First-principles data

Within rev-vdW-DF2, a single Nb-for-Ti substitution 4.0 Å under the terminating Al plane of Al3Ti(110) is found to have a Δz of Nb from the topmost clean-surface atoms (positive outward) of -4.03 Å, a Nb off-centering distance of 0.00 Å, a Nb–Al nearest-neighbour distance of 2.71 Å, a QTAIM charge of Nb of -0.40 e and a maximum host-atom displacement of 0.01 Å.
Nb in place of one Si atom 5.1 Å below the Si-terminated C49-TiSi2(021) surface (axes a < c < b) was studied in rev-vdW-DF2 (remark: the real surface would probably be partly covered by its own adatoms), where its Δz of Nb from the topmost clean-surface atoms (positive outward) equals -4.93 Å, its Nb off-centering distance equals 0.17 Å, its Nb–Si nearest-neighbour distance equals 2.59 Å, its Nb–Ti nearest-neighbour distance equals 2.68 Å, its QTAIM charge of Nb equals 0.47 e and its maximum host-atom displacement equals 0.20 Å.